DFT results

reaction Hf(NH2)Cp2Cl* → HfCp2(NH)Cl* + H* on Hf/N-terminated HfN(100) by optB88-vdW//rev-vdW-DF2 (remark: this method puts whole depositions too far uphill) => energy change of the surface reaction, each species adsorbed on its own -0.03 eV
subsurface interstitial H under the ferromagnetic Co(0001) surface, the most weakly bound atom of an adsorbed layer of 14.7 H atoms/nm² (7 per cell), with the others left on the surface, most stable site up to 2.15 Å deep by rev-vdW-DF2 => signed vertical distance of H above the clean slab's top atoms -0.88 angstrom, r(H–nearest Co) 1.74 angstrom, distance from H to its nearest H neighbor in the adlayer 2.40 angstrom, net Bader charge of H -0.24 e, net change in the slab magnetic moment -2.3 Bohr magnetons